Task: estimate the r2SCAN+rVV10 result for FeBa2S4 (space group P-1, triclinic).
Answer: density 4.09 g/cm³, energy above competing phases -19 meV/atom and cohesive energy 4.77 eV/atom